First-principles data

SrRh₂Se₆ in P-31m
functional: DFT-PBEsol
lowest Γ-point phonon frequency excluding acoustic modes (imaginary reported as negative): -50.40 cm-1

CsCoBr₃ in P6₃/mmc
functional: MACE-MPA-0 (machine-learned potential)
lowest Γ-point phonon frequency excluding acoustic modes (imaginary reported as negative): 31.06 cm-1

C₁₀H₂F₄O₂S in P-1, under an applied pressure of 4 GPa
functional: r²SCAN+D3(BJ)
lowest Γ-point phonon frequency excluding acoustic modes (imaginary reported as negative): 74.60 cm-1

Pb₂SnTiO₆ in Fm-3m
functional: DFT-PBEsol
lowest Γ-point phonon frequency excluding acoustic modes (imaginary reported as negative): -139.9 cm-1

MoPt4 in R-3m
functional: EAM (force field)
lowest Γ-point phonon frequency excluding acoustic modes (imaginary reported as negative): 37.59 cm-1

Li₂SnO₃ in Cmc2₁
functional: MACE-MPA-0 (machine-learned potential)
lowest Γ-point phonon frequency excluding acoustic modes (imaginary reported as negative): 94.69 cm-1

HgMg₂S₂Se in P3m1
functional: MACE-MPA-0 (machine-learned potential)
lowest Γ-point phonon frequency excluding acoustic modes (imaginary reported as negative): 31.05 cm-1

Ca₃Ag₂Sn in P4/mmm
functional: DFT-PBEsol
lowest Γ-point phonon frequency excluding acoustic modes (imaginary reported as negative): 63.95 cm-1

Y₄Ir₇Si₆ in Im-3m
functional: DFT-PBEsol
lowest Γ-point phonon frequency excluding acoustic modes (imaginary reported as negative): 70.63 cm-1

Nb₅MoSi₂ in P-4m2
functional: PET-OMat-S (machine-learned potential)
lowest Γ-point phonon frequency excluding acoustic modes (imaginary reported as negative): 69.48 cm-1

Ir7Fe2 in P-31m
functional: PET-OMat-S (machine-learned potential)
remark: not the ground state
lowest Γ-point phonon frequency excluding acoustic modes (imaginary reported as negative): 80.11 cm-1

CuSnF₆ in P-31c
functional: SevenNet-l3i5 (machine-learned potential)
lowest Γ-point phonon frequency excluding acoustic modes (imaginary reported as negative): -47.75 cm-1